Simulation summary

gaseous Pt(NH2)F5
functional: r2SCAN-D4//ωB97X-D3(BJ)
remark: the singlet is spin-contaminated, so the true gap may be twice this; strong spin-orbit coupling is left out
energy of the singlet relative to the triplet: 6.9 kJ/mol